Simulation summary

FrAgCu$_2$S$_2$ [C2/c, #15] (C2/c order) was studied in HSE06 hybrid DFT (remark: doubtful: it includes the strain energy of another functional's geometry), where its energy relative to the C2/m order with 67% unlike pairs equals 0.139 meV/atom.
HfSiGe$_2$O$_8$ [C2/m, #12] (C2/m order with 33% unlike pairs) was studied in r2SCAN meta-GGA, where its energy relative to the C2/m order with 67% unlike pairs equals 39.05 meV/atom.
Within r2SCAN meta-GGA, Fr$_3$CuAg$_2$Bi$_2$ [P$\bar{1}$, #2] (P-1 order with 67% unlike pairs) (remark: doubtful: it includes the strain energy of another functional's geometry) is found to have an energy relative to the C2/m order with 67% unlike pairs of -0.082 meV/atom.